First-principles data

- PbLiCsBr4 (space group P21/m): r²SCAN shifted to the HSE06 gap with spin–orbit coupling direct absorption onset at α = 1 μm⁻¹ 3.72 eV, calculated blueshift of the absorption onset from the bandgap 0.06 eV, direct absorption onset at α = 10 μm⁻¹ 3.75 eV, coefficient of direct absorption for 589 nm light 0.00 per μm, ideal solar cell efficiency for a 0.5 μm thick absorber with direct absorption only 0.5 %
- C14H8Mn2MoN12 (space group P-1): r²SCAN+rVV10 shifted to the HSE06 gap direct absorption onset at α = 1 μm⁻¹ 3.50 eV, calculated blueshift of the absorption onset from the bandgap 0.14 eV, direct absorption onset at α = 10 μm⁻¹ 4.54 eV, coefficient of direct absorption for 589 nm light 0.00 per μm, ideal solar cell efficiency for a 0.5 μm thick absorber with direct absorption only 1.0 %